Calculated properties

[rev-vdW-DF2] Pd in place of one Si atom 1.9 Å below the Si-terminated TaSi2(10-12) surface: perpendicular height of palladium measured from the outermost atoms of the clean surface = -1.91 Å, off-centre displacement of the palladium atom = 0.09 Å, nearest-neighbor Pd–Si distance = 2.52 Å, nearest-neighbor Pd–Ta distance = 2.68 Å, net charge on palladium (Bader partitioning) = -0.88 e, largest host-lattice atomic displacement u_max = 0.15 Å
[rev-vdW-DF2] one Pd atom filling a single Ni vacancy 5.0 Å beneath the Ni/Si-terminated (010) facet of NiSi, unit cell with b < a < c: perpendicular height of palladium measured from the outermost atoms of the clean surface = -4.94 Å, off-centre displacement of the palladium atom = 0.05 Å, nearest-neighbor Pd–Si distance = 2.37 Å, nearest-neighbor Pd–Ni distance = 2.68 Å, net charge on palladium (Bader partitioning) = -0.89 e, largest host-lattice atomic displacement u_max = 0.14 Å